DFT results

DFT (r2SCAN) run on Ti2Fe3Sn in P63/mmc finished: number of electrons in occupied 3d states per Ti atom = 2.9, normalized first moment of the occupied Ti 3d projected density of states about EF = -1.80 eV, number of electrons in occupied 3d states per Fe atom = 6.8, normalized first moment of the occupied Fe 3d projected density of states about EF = -2.59 eV, number of electrons in occupied 5s states per Sn atom = 1.4, normalized first moment of the occupied Sn 5s projected density of states about EF = -8.77 eV
hybrid DFT (HSE06) run on Ti4VTe8 in R-3m finished: calculated bandgap energy = 0.00 eV
r2SCAN+rVV10 run on Cs2NaBi in Cmcm finished: calculated bandgap energy = 0.55 eV
r2SCAN+rVV10 run on C12H9ClN4OS in P-1 finished: elastic stiffness C44 = 9.9 GPa, elastic stiffness C55 = 4.6 GPa, elastic stiffness C66 = 10.4 GPa, elastic stiffness C14 = -1.7 GPa, elastic stiffness C15 = 4.4 GPa, elastic stiffness C16 = -7.5 GPa
r2SCAN+SOC run on Y2MgFe in P4/mmm finished: orbital moment of Y for c-axis magnetisation = -0.002 Bohr magnetons, orbital moment of Fe for c-axis magnetisation = 0.054 Bohr magnetons, μ_orb of Y (spins ∥ a) = -0.003 Bohr magnetons, μ_orb of Fe (spins ∥ a) = 0.057 Bohr magnetons
r2SCAN+rVV10 run on germanium monoarsenide in R-3m finished: formation energy per atom = -0.03 eV per atom
r2SCAN+rVV10 run on C19H13BrO3S in P-1 finished: m*_DOS (electrons) = 3.4 m0, 300 K effective density of conduction-band states NC = 1.6e+20 cm^-3, spacing of the two lowest CBs = 0.08 eV, hole effective mass mh* = 16 m0, effective hole mass for density of states calculations = 9.0 m0, effective density of states in the valence band at room temperature = 6.8e+20 cm^-3
DFT (r2SCAN) run on Ti3Cr2Si3 in P63/mcm finished: ρ × λ (worst axis) = 77.4 ×10⁻¹⁶ Ω m²